Computed values

CoFe [R-3m] was studied in WC, where its density of states within about 0.2 eV of the Fermi level equals 1.022 states/eV per atom, its mean Fermi velocity equals 3.028 10⁵ m/s, its spin polarisation near the Fermi level equals -58.65 % and its largest spin moment on one atom equals 2.549 μB. When CoFe (Pm-3m) is measured, the ordered moment is 2.9 μB (for Fe, ordered alloy, neutron diffraction and magnetometer).

Within PBEsol, CdGe3Rh [I4mm] is found to have a density of states within about 0.2 eV of the Fermi level of 0.361 states/eV per atom, a Drude plasma energy (mean over directions) of 5.472 eV, a Drude plasma energy (in the basal plane) of 6.239 eV, a Drude plasma energy (along c) of 3.462 eV, a resistivity times mean free path, ρλ (mean over directions) of 13.58 10⁻¹⁶ Ω m² and a resistivity times mean free path, ρλ (in the basal plane) of 10.70 10⁻¹⁶ Ω m².

Within PBEsol, TiRh [Pm-3m] (on the lattice of MnRh) is found to have a density of states within about 0.2 eV of the Fermi level of 1.286 states/eV per atom, a mean Fermi velocity of 3.687 10⁵ m/s, an elastic constant C11 of 227.2 GPa, an elastic constant C12 of 322.1 GPa and an elastic constant C44 of 89.95 GPa.

Within LDA, Co2InScZr [Cmmm] (at 2.5 GPa) is found to have a density of states within about 0.2 eV of the Fermi level of 0.958 states/eV per atom.